DFT results

compound, symmetry, case, theory, hole deformation potential Ξh [eV]
HgBeTe2, I-42d, -, "strained cells' levels (r2SCAN, without spin-orbit coupling)", 1.9
CdAl4Sb4S, R3m, -, "strained cells' levels (r2SCAN, without spin-orbit coupling)", 3.4
MgTeO4, P21/c, "temperature: 900, bands: hse06, carriers: holes, doping: 19", "strained cells' levels (r2SCAN, without spin-orbit coupling)", 1.0
ZnTe, -, -, "strained cells' levels (r2SCAN, without spin-orbit coupling)", 2.3
orthorhombic InBr2, Pnna, -, "strained cells' levels (r2SCAN, without spin-orbit coupling)", 4.3
rhombohedral Bi3InS6, R3m, -, "strained cells' levels (r2SCAN, without spin-orbit coupling)", 4.0
monoclinic HgZn2Te3, Cc, -, "strained cells' levels (r2SCAN, without spin-orbit coupling)", 2.6
chalcopyrite Ga2AsP, -, -, "strained cells' levels (r2SCAN, without spin-orbit coupling)", 2.0
AgMg2GaS4, I-42m, -, "strained cells' levels (r2SCAN, without spin-orbit coupling)", 0.8
wurtzite ZnS, -, -, "strained cells' levels (r2SCAN, without spin-orbit coupling)", 2.1
MoSe2, R3m, -, "strained cells' levels (r2SCAN, without spin-orbit coupling)", 4.2
tetragonal GaAl4Sb5, I-4, "temperature: 900, bands: hse06, carriers: holes, doping: 19", "strained cells' levels (r2SCAN, without spin-orbit coupling)", 2.3
CdGa4As4S, R3m, -, "strained cells' levels (r2SCAN, without spin-orbit coupling)", 2.8
CsSnSe3, P-1, -, "strained cells' levels (r2SCAN, without spin-orbit coupling)", 0.7
chalcopyrite BeSnAs2, -, -, "strained cells' levels (r2SCAN, without spin-orbit coupling)", 2.2
tetragonal SnGe2O6, P42/mnm, "temperature: 900, bands: hse06, carriers: holes, doping: 19", "strained cells' levels (r2SCAN, without spin-orbit coupling)", 0.5
wurtzite-stannite Cu2ZnGeS4, -, "temperature: 600, bands: hse06, carriers: holes, doping: 19", "strained cells' levels (r2SCAN, without spin-orbit coupling)", 1.9
Sr3Ge2P4, P21/c, -, "strained cells' levels (r2SCAN, without spin-orbit coupling)", 1.5
pyrite-type MgSe2, -, "temperature: 900, bands: hse06, carriers: holes, doping: 19", "strained cells' levels (r2SCAN, without spin-orbit coupling)", 1.3
tetragonal Zn2PbSiAs4, I-4, "temperature: 900, bands: hse06, carriers: holes, doping: 19", "strained cells' levels (r2SCAN, without spin-orbit coupling)", 1.9
hexagonal AlTe, P63/mmc, -, "strained cells' levels (r2SCAN, without spin-orbit coupling)", 3.9
monoclinic Cu2ZnSiSe2S2, Pc, "temperature: 600, bands: hse06, carriers: holes, doping: 19", "strained cells' levels (r2SCAN, without spin-orbit coupling)", 1.5
SbSiTe3, R-3, "temperature: 300, bands: hse06, carriers: holes, doping: 19", "strained cells' levels (r2SCAN, without spin-orbit coupling)", 3.2
monoclinic Sr5As2P6, C2/m, "temperature: 600, bands: hse06, carriers: holes, doping: 19", "strained cells' levels (r2SCAN, without spin-orbit coupling)", 2.1
PbSb2Te4, R-3m, -, "strained cells' levels (r2SCAN, without spin-orbit coupling)", 5.0
tetragonal AgZn2InTe4, I-42m, -, "strained cells' levels (r2SCAN, without spin-orbit coupling)", 2.5
monoclinic Cu2CdSiTeS3, Cm, -, "strained cells' levels (r2SCAN, without spin-orbit coupling)", 1.4
trigonal CaCdSeS, P3m1, -, "strained cells' levels (r2SCAN, without spin-orbit coupling)", 0.8
Sr3GeBr2, Immm, -, "strained cells' levels (r2SCAN, without spin-orbit coupling)", 2.7
orthorhombic Tl2Cu2SnS4, Ibam, -, "strained cells' levels (r2SCAN, without spin-orbit coupling)", 0.9
monoclinic CaY2Te4, P2/m, -, "strained cells' levels (r2SCAN, without spin-orbit coupling)", 1.8
orthorhombic Na3Cd2Cl7, Cmc21, -, "strained cells' levels (r2SCAN, without spin-orbit coupling)", 0.4